Calculated properties

With TASK, we obtain for NaLi2CrO4 (space group I-42m) (at 5 GPa) a D(E) averaged from about 0.2 eV below to about 0.2 eV above EF of 0.507 states/eV per atom, a spin polarisation in the vicinity of the Fermi level of 100 % and a maximum local spin moment of 1.113 μ_B.
With PBE0-1/3, we obtain for Al4B3Sb7 (space group Imm2) a calculated smallest valence-to-conduction band gap at the same k-point of 2.072 eV.
With AFQMC, we obtain for POF (space group P2_1) a cohesive energy of 4.363 eV atom⁻¹.
With rev-vdW-DF2, we obtain for P2Te3 (space group C2/m) (remark: doubtful: it relaxed to a cell whose proportions differ from the given one's by over 8%) a single-crystal elastic constant C33 of 49.01 GPa, a single-crystal elastic constant C44 of 15.58 GPa and a Poisson's ratio from the Hill-averaged bulk and shear moduli of 0.244.
Calculations on TiMoAs2 (space group Pmc2_1) (+2% [001] uniaxial strain, lateral dimensions fixed) with r²SCAN yield a D(E) averaged from about 0.2 eV below to about 0.2 eV above EF of 0.430 states/eV per atom, a strain energy of 4.245 meV per atom and a stress along the uniaxial loading direction (positive for tension) of 4.230 GPa.
With HSE06, we obtain for Ba4NiAsO8 (space group Cmmm) a maximum local spin moment of 1.127 μ_B.
With r²SCAN, we obtain for Zn8S6TeSe (space group Pm) a ⟨d⟩ from the Zn site to its 4 NNs of 2.391 Å.
With PET-OMat-S (machine-learned potential), we obtain for Os4Au5 (space group I4/mmm) an incompressibility of 203 GPa.